Simulation summary

At the r2SCAN meta-GGA level, intermetallic RuSn2 in #140 (r²SCAN geometry) shows a vF (Fermi-surface average) of 6.82 ×10⁵ m/s.